First-principles data

C occupying an interstitial site at the CsCl-type NiAl Σ5 (210)/[001] symmetric tilt grain boundary (5.45 solutes per nm² of boundary) was studied in r2SCAN + Landauer transport (remark: this method missed its lab check on pure metals' clean boundaries; the solute changed the boundary's structure; may not be converged), where its specific resistance added to the clean boundary's equals 0.127 fΩ m², its specific resistance equals 0.944 fΩ m², its mean electron reflection probability equals 49.0 % and its Landauer conductance per area equals 0.5187 ×10¹⁵ S/m². Ag at the (10-11)[1-210] symmetric tilt grain boundary in hcp Ru (substituting for Ru, 1.52 solute atoms per nm²) was studied in r2SCAN + Landauer transport (remark: this method missed its lab check on pure metals' clean boundaries; may not be converged), where its specific resistance added to the clean boundary's equals 0.138 fΩ m², its specific resistance equals 0.422 fΩ m², its mean electron reflection probability equals 40.7 % and its Landauer conductance per area equals 0.9635 ×10¹⁵ S/m². substitutional Co on Al sites at the Σ3 (111)[1$\bar{1}$0] STGB in CsCl-structured RuAl (1.62 solutes per nm² of boundary) was studied in LDA + Landauer transport (remark: the same calculation in r2SCAN missed its lab check on pure metals' clean boundaries; what a magnetic solute adds depends strongly on the functional; may not be converged), where its specific resistance added to the clean boundary's equals 0.23 fΩ m², its specific resistance equals 1.72 fΩ m², its mean electron reflection probability equals 70.5 % and its Landauer conductance per area equals 0.4095 ×10¹⁵ S/m². the C54 TiSi$_2$ (131) twin boundary with Ti substituting for Si (solute density 1.37 per nm², axis labels chosen so that a < b < c) was studied in PBEsol + Landauer transport (remark: the same calculation in r2SCAN missed its lab check on pure metals' clean boundaries; may not be converged), where its specific resistance added to the clean boundary's equals -0.030 fΩ m², its specific resistance equals 1.89 fΩ m², its mean electron reflection probability equals 54.1 % and its Landauer conductance per area equals 0.2858 ×10¹⁵ S/m².